Computed values

* reaction Ru(C2H5)Cp(CO)2* → Ru(C2H4)Cp(CO)2* + H* on Ru(0001) precovered with 10.1 O per nm², 1.59 nm² surface supercell: rev-vdW-DF2 C-H distance in the transition state (breaking bond) 1.59 Å, magnitude of the transition state's imaginary frequency (rigid slab) 493 cm-1, net Bader charge on the adsorbate in the transition state 0.68 e, zero-point correction to the forward barrier -0.11 eV
* reaction Ir(EtCp)(cod)* → Ir(cyclo[C(CHCH3)CHCHCHCH])(cod)* + H* on Ir(111) precovered with 5.6 NH per nm², 1.61 nm² cell, cod: 1,5-cyclooctadiene: rev-vdW-DF2 (remark: the layer has a lower arrangement that the search missed; the layer rearranges into a lower form than its reference; the search may have missed a lower arrangement of the layer) C-H distance in the transition state (breaking bond) 2.17 Å, magnitude of the transition state's imaginary frequency (rigid slab) 72 cm-1, net Bader charge on the adsorbate in the transition state -0.06 e, zero-point correction to the forward barrier -0.20 eV
* reaction Rh(acac)(cod)* → Rh(cyclo[CH2CH2CHCHCH2CHCHCH])(acac)* + H* on Rh(111) precovered with 0.6 acac per nm², 1.57 nm² cell, acac: acetylacetonate, cod: 1,5-cyclooctadiene: rev-vdW-DF2 C-H distance in the transition state (breaking bond) 1.18 Å, magnitude of the transition state's imaginary frequency (rigid slab) 249 cm-1, net Bader charge on the adsorbate in the transition state -0.21 e, zero-point correction to the forward barrier -0.12 eV
* CH3NC* dissociation to CH2NC* + H* at the (110) surface of molybdenum: rev-vdW-DF2 C-H distance in the transition state (breaking bond) 1.54 Å, magnitude of the transition state's imaginary frequency (rigid slab) 945 cm-1, net Bader charge on the adsorbate in the transition state -1.31 e, zero-point correction to the forward barrier -0.16 eV